Computed values

formula & space group & case & method & remark & result \\
\hline
MgMn2F6 & R-3 & - & DFT-HSE06 & - & volume 15.6 Å³ per atom \\
Y-Pd-Al compound Y$_{2}$Pd$_{2}$Al & P4/mbm & neutral H at an interstitial site, 30-atom supercell, elemental reference states & PET-MAD-S 1.6 (machine-learned potential) & - & defect formation energy -0.30 eV \\
palladium platinum sulfide (PdPt$_{3}$S$_{8}$) & C2/m & - & DFT-HSE06 & - & calculated band gap 0.00 eV \\
Hf-Co-Ga compound HfCo$_{2}$Ga & P6$_{3}$/mmc & neutral Ga self-interstitial, 32 atoms per supercell & BEEF-vdW & - & spin polarisation near the Fermi level -18.12 %; largest spin moment on one atom 0.820 μB \\
Zr5Ru & P4/mmm & - & r2SCAN-L & - & density of states within about 0.4 eV of the Fermi level 1.137 states/eV per atom \\
Ca-La-Ni compound CaLa$_{2}$Ni$_{2}$ & Cmmm & - & PET-OMat-S (machine-learned potential) & - & energy of formation -0.26 eV per atom \\
Ti2WCu4Al & P21/m & (001) surface, 11.3 Å film & rev-vdW-DF2 & - & work function 3.77 eV \\
TiSe2 & - & S substituting for Se in a sheet, 1 in 24 & BEEF-vdW & doubtful: it includes the strain energy of another functional's geometry & substitution energy -0.39 eV \\
Sr$_{3}$RhC$_{3}$P$_{2}$N & Pm & - & PET-OMat-S (machine-learned potential) & - & bulk modulus 31 GPa \\
yttrium platinum gallium silicide (YPt$_{2}$GaSi) & P4/nmm & (100)-oriented surface, film thickness 6.2 Å & DFT-r2SCAN & - & surface energy 1.43 J/m² \\
Co-Pd-Ni compound CoPdNi$_{4}$ & P3m1 & - & EAM (force field) & - & shear modulus (Hill average) 64.72 GPa; Young's modulus (Hill average) 171.8 GPa; elastic constant C11 277.3 GPa; elastic constant C12 123.7 GPa; elastic constant C13 101.2 GPa; elastic constant C33 288.7 GPa \\
HfGaAl2 & I4/mmm & - & DFT-PBEsol & - & density of states within about 0.4 eV of the Fermi level 0.306 states/eV per atom \\
Sr$_{8}$AsP$_{5}$ & I$\bar{4}$ & Ca dopant on a Sr site (site 1 of 2), 6.25% Ca-doped & rev-vdW-DF2 & - & density of states within about 0.4 eV of the Fermi level 0.871 states/eV per atom \\
Ta-Ru-Al compound Ta$_{3}$Ru$_{2}$Al & P4/mmm & neutral Al monovacancy, 24-atom supercell, elemental reference states & SOGGA & doubtful: it includes the strain energy of another functional's geometry & defect formation energy 3.25 eV \\
Ti-Pd compound Ti$_{3}$Pd$_{5}$ & P4/mmm & Be dopant on a Pd site (next to 2 Pd and 8 Ti), 10% Be-doped & OFR2 & - & density of states within about 0.4 eV of the Fermi level 0.673 states/eV per atom \\
HfZr3Nb & P-1 & - & r2SCAN-L & doubtful: it includes the strain energy of another functional's geometry & energy of formation 0.07 eV per atom \\